{"formula": "ZrV2SiC4", "sg": "P3m1", "case": "on the lattice of ZrMo2SiC4", "xc": "DFT-PBEsol", "net magnetization [Bohr magnetons per atom]": 0.05}
{"formula": "NdKO2", "sg": "R-3m", "case": "+1% biaxial strain parallel to (10-10)", "xc": "PBEsol+SOC", "net magnetization [Bohr magnetons per atom]": 0.74}
{"formula": "Pt2VS6", "sg": "R-3", "case": "AFM, alternating (10-10) planes", "xc": "DFT-HSE06", "net magnetization [Bohr magnetons per atom]": 0.00}
{"formula": "MnPt2Al", "sg": "Cmmm", "xc": "PBEsol+SOC", "remark": "not the ground state", "net magnetization [Bohr magnetons per atom]": 1.01}
{"formula": "MnSrCl4", "sg": "P2/m", "case": "spiral order, spins rotating in 120° steps", "xc": "DFT (LDA)", "net magnetization [Bohr magnetons per atom]": 0.00}
{"formula": "Al4NiCuRh6", "sg": "I4/mmm", "case": "+1.2% biaxial strain parallel to (001)", "xc": "DFT-PBEsol", "net magnetization [Bohr magnetons per atom]": 0.12}
{"formula": "Ni3Co3IrMo", "sg": "P-4m2", "xc": "v2-sregTM", "net magnetization [Bohr magnetons per atom]": 0.55}
{"formula": "CoFe7", "sg": "I4/mmm", "xc": "DFT-HSE06", "net magnetization [Bohr magnetons per atom]": 2.63}